formula	system	theory	remark	shortest distance from the molecule's H to the surface's W [Å]	precursor Mo height above the top non-hydrogen atom of the undisturbed layer [Å]	net molecular charge in the adsorbed state (Bader partitioning) [e]
W (110), bare	tetrakis(dimethylamido)molybdenum adsorbed on a full inhibitor layer of butanethiol (bound by BuSH → C4H9* + S* + ½ H2; 2.7 per nm²), less one molecule per cell,, slab cell with a surface area of 1.48 nm²	r2SCAN+rVV10	it binds more strongly between the inhibitors	2.49	1.2	0.23